polar orthorhombic (Pca21) HfO2 with uncompensated vacancies on 1.56% of the O sites, stress-free, Hf32O63 cell, lowest unconstrained path found for polarization reversal in 32 formula units | DFT (LDA) (remark: not checked against measurements; a path that begins at a vacancy wasn't tried) | switching barrier 58.9 meV per formula unit
Gd,F-codoped polar orthorhombic ZrO2 (Pca2₁) with Gd on 6.25% of cation sites and F on 3.12% of anion sites, stress-free, one quasi-random Zr30Gd2O62F2 cell, uniform polarization reversal through the tetragonal structure | DFT (LDA) (remark: not checked against measurements) | switching barrier 32.3 meV per formula unit | energy of the reversed state relative to the start, with the dopants left in place 4.8 meV per formula unit | spontaneous polarization (half the charge switched along c) 51.8 μC/cm²
Pca21-phase ZrO2 doped with 6.25% Al and 3.12% Ce (cation-site basis) and containing 1.56% compensating O vacancies (O-site basis), stress-free, one quasi-random Zr29Al2CeO63 cell, uniform polarization reversal through the tetragonal structure | r2SCAN+rVV10 (remark: not checked against measurements) | switching barrier 22.3 meV per formula unit | energy of the reversed state relative to the start, with the dopants left in place 17.3 meV per formula unit | spontaneous polarization (half the charge switched along c) 43.5 μC/cm²
Pca2_1 Hf0.5Zr0.5O2:Nb with 12.5% Nb and 3.12% charge-compensating vacancies, both on the cation sublattice, stress-free, one quasi-random Zr14Hf13Nb4O64 cell, uniform polarization reversal through the tetragonal structure | HSE06 on r2SCAN+rVV10 geometries (remark: not checked against measurements; the tetragonal structure is no minimum here, so the path may pass by others) | switching barrier 48.6 meV per formula unit
w-AlN:Sc with Sc at 50% of cation sites, (0001) film at +2% biaxial strain, one quasi-random Al24Sc24N48 cell, uniform polarization reversal through the layered hexagonal structure | r2SCAN+rVV10 (remark: not checked against measurements) | switching barrier 14.2 meV per formula unit | energy of the reversed state relative to the start, with the dopants left in place 0.5 meV per formula unit
polar orthorhombic (Pca21) HfO2 with Ce on 9.38% of the cation sites, stress-free, one quasi-random Hf29Ce3O64 cell, uniform polarization reversal through the tetragonal structure | DFT-PBEsol (remark: not checked against measurements) | switching barrier 56.6 meV per formula unit | energy of the reversed state relative to the start, with the dopants left in place 3.0 meV per formula unit | spontaneous polarization (half the charge switched along c) 50.3 μC/cm²
polar orthorhombic (Pca21) ZrO2 with Ce on 6.25% of the cation sites, (001) film at -2% biaxial strain, one quasi-random Zr30Ce2O64 cell, uniform polarization reversal through the tetragonal structure | HSE06 on r2SCAN+rVV10 geometries (remark: not checked against measurements) | switching barrier 31.5 meV per formula unit
polar orthorhombic Hf0.5Zr0.5O2 with both Si substitution (3.12% of cation sites) and uncompensated O-site vacancies (1.56% of O sites), stress-free, one quasi-random Zr16Hf15SiO63 cell, uniform polarization reversal with oxygen crossing the cation planes, through Pbcm | HSE06 on r2SCAN+rVV10 geometries (remark: not checked against measurements) | switching barrier 181.8 meV per formula unit